## methylated amorphous SiO2 (a model of SiOCH), with 2.8 Si-CH3 and 1.4 OH per nm², reaction C6H15Si* + H2 → C6H16Si + H* at a full inhibitor layer of butyl(dimethylamino)dimethylsilane (bound by SiMe2(nBu)(NMe2) + H* → SiC6H15* + C2H7N; 0.7 per nm²), 1.45 nm² cell, gas at 10 Pa
transition-state theory on HSE06-D3(BJ)//r2SCAN+rVV10 results
remark: r2SCAN+rVV10 missed its lab check on layers' densities and losses; one patch of a glass that a learned potential made; the slab may have a lower form
Arrhenius activation energy at 250 °C, relative to the adsorbed state: 2.58 eV
log10 of the forward rate constant from the adsorbed state (s⁻¹) at 250 °C: -16.7
log10(k_rev/s⁻¹) at 250 °C: -2.3
Arrhenius activation energy for desorption of the gaseous product at 250 °C: 0.59 eV
log10 of the first-order rate constant for desorption of the gaseous product in s⁻¹ at 250 °C: 11.9
log10 of the reactive sticking coefficient at 250 °C: -27.7

## NH₂/NH-terminated amorphous Si₃N₄ (4.3 NH₂/nm², 4.3 NH/nm²), reaction N-H* + HfCl4 → N-HfCl3* + HCl at a full inhibitor layer of butanal (bound by butanal → C4H8O*; 0.9 per nm²), 1.16 nm² cell, gas at 10 Pa
transition-state theory on ωB97M-V//r2SCAN+rVV10 results
remark: not checked against measurements; from a constrained structure, not a true saddle; its edge-sharing tetrahedra may be unusually reactive; one patch of a glass that a learned potential made; the slab has a lower form; with estimated vibrations
Arrhenius activation energy at 250 °C, relative to the adsorbed state: 0.79 eV
log10 of the forward rate constant from the adsorbed state (s⁻¹) at 250 °C: 5.5
log10(k_rev/s⁻¹) at 250 °C: 12.1
log10 of the reactive sticking coefficient at 250 °C: 0.0